First-principles data

amorphous Ga-Zn-O with Ga:Zn = 5:1, O atom (bonded to 2 Ga and 1 Zn at 1.87 to 1.99 Å) (the lower in coupling of 2 such), sample 7, generated by quenching, no defect introduced / HSE06 on r2SCAN geometries (remark: such values missed their lab check; a learned potential made the glass) / ¹⁷O QCC (C_Q) -4.17 MHz
amorphous Ga-Zn-O with Ga:Zn = 2:1, O atom (bonded to 1 Ga and 3 Zn at 1.87 to 2.05 Å), sample 4, generated by quenching, no defect introduced / r2SCAN meta-GGA (remark: such values missed their lab check; a learned potential made the glass; the sign means little, as η is near 1) / ¹⁷O QCC (C_Q) 1.78 MHz / quadrupolar asymmetry parameter η_Q 1
amorphous Ga-Zn-O with Ga:Zn = 1:1, O atom (bonded to 1 Ga and 2 Zn; to 2 Ga and 2 Zn without the defect; 3.69 Å from the defect) at interstitial H (charge +1; as a hydroxyl; nearest metals Ga at 2.3 Å, Ga at 2.3 Å, Zn at 2.4 Å, Ga at 2.7 Å and Zn at 3.0 Å) / HSE06 on r2SCAN geometries (remark: such values missed their lab check; a learned potential made the glass; includes a lasting rearrangement of the glass) / ¹⁷O QCC (C_Q) -4.30 MHz
amorphous In-Ga-Zn oxide (In:Ga:Zn = 2:3:1), O atom (bonded to 1 In and 2 Ga; 1.50 Å from the defect) at interstitial H (charge -1; as a hydroxyl; nearest metals Ga at 2.3 Å, Ga at 2.4 Å, In at 2.7 Å, In at 2.8 Å and In at 3.0 Å) / LAK on r2SCAN geometries (remark: such values missed their lab check; a learned potential made the glass; metals trap two of the electrons, and in HSE06 such forms are almost never as stable as charge +1; includes a lasting rearrangement of the glass) / ¹⁷O QCC (C_Q) 3.95 MHz